Computed values

crystal  symmetry  system  functional  remark  result
hexagonal ordered Ba0.5Sr0.5O  P-6m2, #187  uniaxially strained by -1% along [11-20]  DFT (PBEsol)  -  calculated direct band gap 2.833 eV
Mn2FeRh2CoAl2  P-4m2  -  r2SCAN meta-GGA  doubtful: the run may have ended in a false, metastable or unconverged electronic or spin state  lowest Γ-point phonon frequency excluding acoustic modes (imaginary reported as negative) -402.4 cm⁻¹
orthorhombic CsCrS2  Immm, #71  alternating spin-up and spin-down (001) planes  r2SCAN meta-GGA  -  mean atomic volume 31.0 A^3/atom
orthorhombic Nb2MoIr3Co6  Pmmm, #47  -  DFT (PBEsol)  -  total magnetic moment per atom 0.02 μ_B/atom
triclinic MgGaScSe2STe  P1, #1  in the MgGaAlSe2STe lattice  HSE06 hybrid DFT  -  nearest-neighbor distance averaged over all atoms 2.412 angstrom; avg. NN distance at the Sc site (4 neighbors) 2.572 angstrom
CsCuF6  R-3  -  B1WC  -  mean atomic volume 17.1 A^3/atom
tetragonal Ba4Zr3TiO12  P4/mmm, #123  under 8 GPa pressure  HSE03  -  calculated bandgap 3.05 eV
rhombohedral UCaO4  R-3m, #166  -  DFT (PBEsol)  doubtful: two programs disagree under PBEsol  electron effective mass 3.87 mₑ
tetragonal Hf4Fe3Rh  P4/mmm, #123  -  HSE06 hybrid DFT  -  calculated bandgap 0.00 eV
monoclinic PtAuAg10  Cm, #8  uniaxially strained by -0.8% along [010]  r2SCAN meta-GGA  -  N(E) within ~0.4 eV of EF 0.273 states/eV per atom; total energy per atom referenced to zero strain 0.518 meV/atom; tension-positive uniaxial stress -1.189 GPa
Hg2PoTe  P4/mmm  +3% uniaxial strain along [110]  HSE12  -  N(E) within ~0.2 eV of EF 0.449 states/eV per atom; mean Fermi velocity ⟨vF⟩ 7.864 10⁵ m/s; tension-positive uniaxial stress 2.118 GPa
monoclinic Ca2UAs2O10  C2/m, #12  -  HSE06 hybrid DFT  -  theoretical density 4.930 g/cm^3; nearest-neighbor distance averaged over all atoms 1.769 angstrom; lattice parameter along the a axis 11.93 angstrom; lattice constant b 5.777 angstrom; unit-cell parameter c 6.545 angstrom; angle β between the conventional lattice vectors a and c 110.3 °